Calculated properties

DD-RSH-CAM run on olivine-type Ca2SiSe4, Se-on-Si antisite finished: transition level above valence band (+2/0) = 1.45 eV, transition level below conduction band (+2/0) = 2.76 eV, transition level above valence band (0/-1) = 2.52 eV, transition level below conduction band (0/-1) = 1.69 eV, transition level above valence band (-1/-2) = 2.63 eV, transition level below conduction band (-1/-2) = 1.58 eV
HSE06 hybrid DFT run on Ag2BeSnSe4 [I-42m, no. 121], Ag monovacancy finished: transition level above valence band (0/-1) = 0.05 eV, transition level below conduction band (0/-1) = 0.67 eV
HSE06 hybrid DFT run on strontium tungstate [P4/nbm, no. 125], interstitial H atom (remark: further charges may be stable) finished: transition level above valence band (+1/-1) = 4.16 eV, transition level below conduction band (+1/-1) = 1.17 eV
HSE06 hybrid DFT run on Sr2ZnPdO5 [Cmc21], Sr vacancy, site 4a at 0 0.1 0 finished: transition level above valence band (0/-2) = 0.95 eV, transition level below conduction band (0/-2) = 0.97 eV
r2SCAN with HSE06 band edges run on Al6Ge5 [R-3c], B on Ge's site, site 18e at 0.35 0 0.25 finished: transition level above valence band (0/-1) = 0.00 eV, transition level below conduction band (0/-1) = 0.82 eV
HSE06 hybrid DFT run on ZnIn2SnP4 [I-42m, no. 121], Zn-on-In antisite finished: transition level above valence band (0/-1) = 0.03 eV, transition level below conduction band (0/-1) = 1.42 eV
r2SCAN with HSE06 band edges run on breyite (calcium metasilicate) [P-1, no. 2], interstitial H atom finished: transition level above valence band (+1/-1) = 4.31 eV, transition level below conduction band (+1/-1) = 2.29 eV
r2SCAN+rVV10 with HSE06 band edges run on CdZnTe2 [I-42d], Te on Zn's site finished: transition level above valence band (+2/+1) = 0.14 eV, transition level below conduction band (+2/+1) = 1.74 eV, transition level above valence band (+1/0) = 0.50 eV, transition level below conduction band (+1/0) = 1.38 eV, transition level above valence band (0/-1) = 1.34 eV, transition level below conduction band (0/-1) = 0.54 eV
HSE06 hybrid DFT run on diamond-cubic germanium, interstitial Li atom complexed with C at a substitutional site (remark: the host may rearrange around C_Ge–Li_i(-1); at or just beyond a band edge in HSE06) finished: transition level above valence band (+1/-1) = 0.84 eV, transition level below conduction band (+1/-1) = -0.10 eV
HSE06 hybrid DFT run on BeCdSn2As4 [I-4, no. 82], Sn-on-Be antisite (remark: further charges may be stable) finished: transition level above valence band (+2/+1) = 0.81 eV, transition level below conduction band (+2/+1) = 0.02 eV, transition level above valence band (+1/0) = 0.83 eV, transition level below conduction band (+1/0) = 0.00 eV
r2SCAN with HSE06 band edges run on 2H-YCuO2, Y monovacancy (remark: further charges may be stable) finished: transition level above valence band (-2/-3) = 1.60 eV, transition level below conduction band (-2/-3) = 2.35 eV
HSE06 hybrid DFT run on NaYRuH6 [F-43m, no. 216], Y monovacancy (remark: further charges may be stable) finished: transition level above valence band (-1/-3) = 2.58 eV, transition level below conduction band (-1/-3) = 1.37 eV